Calculated properties

Crystal & System & Method & Remark & Thermodynamic threshold energy at 0 K [eV] \\
\hline
gas-phase dissociative electron attachment e⁻ + PCl2(NEt2) → PCl(NEt2)⁻ + Cl & - & B2GP-PLYP-D3(BJ)//ωB97X-D3(BJ) & not checked against measurements & 2.25 \\
electron-attachment-induced cleavage of vapor-phase AlHFCl into neutral AlHF and the atomic chlorine anion & - & PBE0-D3(BJ)//ωB97X-D3(BJ) & not checked against measurements & 1.44 \\
gas-phase dissociative electron attachment e⁻ + GeCl3(OMe) → GeCl3 + OCH3⁻ & - & r2SCAN-D4//ωB97X-D3(BJ) & not checked against measurements & 1.96 \\
the gas-phase dissociative ionization e⁻ + Hacnac → CH3NHC(CH3)CHCO + CH3⁺ + 2 e⁻ & parent molecule: 4-methylamino-3-penten-2-one & PBE0-D3(BJ)//ωB97X-D3(BJ) & - & 13.60 \\
gas-phase dissociative ionization e⁻ + SiMe(OMe) → SiMe + OCH3⁺ (rearranged) + 2 e⁻ & - & ωB97M-V//ωB97X-D3(BJ) & not checked against measurements & 11.91 \\
gas-phase DEA pathway from SnF4(CO) to F plus a SnF3(CO)⁻ ion consisting of weakly bound subunits & - & B2GP-PLYP-D3(BJ)//ωB97X-D3(BJ) & not checked against measurements & 0.44 \\
gas-phase dissociative ionization e⁻ + SiH2(NMe3) → SiH2 + NMe3⁺ + 2 e⁻ & - & CCSD(T)//ωB97X-D3(BJ) & not checked against measurements & 9.24 \\
the gas-phase dissociative ionization e⁻ + CH2(SiCl3)2 → SiCl3CHSiCl3 + H⁺ + 2 e⁻ & parent molecule: bis(trichlorosilyl)methane & B2GP-PLYP-D3(BJ)//ωB97X-D3(BJ) & not checked against measurements & 17.77 \\
gas-phase dissociative ionization e⁻ + GeMe2(OMe)2 → GeMe2(OMe)⁺ + OCH3 + 2 e⁻ & - & B2GP-PLYP-D3(BJ)//ωB97X-D3(BJ) & not checked against measurements & 10.36 \\
gas-phase dissociative electron attachment e⁻ + Ru(EtCp)Et → Ru(EtCp) + C2H5⁻ & - & ωB97M-V//ωB97X-D3(BJ) & not checked against measurements & 3.37 \\
the gas-phase dissociative electron attachment e⁻ + Ru(CO)2(CNMe) → Ru(CO)2 + CNMe⁻ (as loosely held pieces) & CNMe: methyl isocyanide & ωB97M-V//ωB97X-D3(BJ) & not checked against measurements & 2.00 \\
gas-phase dissociative electron attachment e⁻ + SnMe3(O2CH) → SnMe2(O2CH) + CH3⁻ & - & r2SCAN-D4//ωB97X-D3(BJ) & not checked against measurements & 2.81 \\
the gas-phase dissociative electron attachment e⁻ + GeF4(NCMe) → GeF3(NCMe) + F⁻ & NCMe: acetonitrile & r2SCAN-D4//ωB97X-D3(BJ) & not checked against measurements & 1.85 \\
gas-phase dissociative ionization e⁻ + GeH(OMe)3 → Ge(OMe)3⁺ + H + 2 e⁻ & - & B2GP-PLYP-D3(BJ)//ωB97X-D3(BJ) & not checked against measurements & 10.40 \\
gas-phase electron-impact dissociative ionization e + Se(SiH3)Cl → Se(SiH3)⁺ + Cl + 2e & - & CCSD(T)//ωB97X-D3(BJ) & not checked against measurements & 11.59 \\
electron-attachment-induced cleavage of vapor-phase CF3OCH3 into neutral CH3OCF2 and the atomic fluorine anion & parent molecule: methyl trifluoromethyl ether & PBE0-D3(BJ)//ωB97X-D3(BJ) & not checked against measurements & 2.08 \\
the gas-phase dissociative ionization e⁻ + CoOI → CoI + O⁺ + 2 e⁻ & - & r2SCAN-D4//ωB97X-D3(BJ) & not checked against measurements & 18.42 \\
gas-phase dissociative ionization e⁻ + BMe2Et → BMe2⁺ + C2H5 + 2 e⁻ & - & ωB97M-V//ωB97X-D3(BJ) & not checked against measurements & 10.18 \\
the gas-phase dissociative ionization e⁻ + MoCl5(SH) → MoCl5⁺ + SH + 2 e⁻ & - & PBE0-D3(BJ)//ωB97X-D3(BJ) & not checked against measurements & 9.92 \\
the gas-phase ion-pair formation e⁻ + As(SiH3) → As⁻ + SiH3⁺ + e⁻ & - & r2SCAN-D4//ωB97X-D3(BJ) & not checked against measurements & 9.93 \\
gas-phase DEA channel Mo(NH2) + e⁻ → Mo⁻ + NH2 & - & B2GP-PLYP-D3(BJ)//ωB97X-D3(BJ) & not checked against measurements; a structure keeps a stray imaginary mode & 2.20 \\
the gas-phase dissociative electron attachment e⁻ + RuCl3(NH2) → RuCl2(NH2) + Cl⁻ & - & CCSD(T)//ωB97X-D3(BJ) & not checked against measurements; some of this molecule's thresholds have a large triples correction & -0.84 \\
electron-attachment-induced cleavage of vapor-phase MoClBr2 into neutral MoBr2 and the atomic chlorine anion & - & CCSD(T)//ωB97X-D3(BJ) & not checked against measurements & 0.37 \\
gas-phase ion-pair formation e⁻ + Rh(allyl)(CO)2 → Rh(allyl)(CO)⁻ + CO⁺ + e⁻ & - & r2SCAN-D4//ωB97X-D3(BJ) & not checked against measurements & 14.97 \\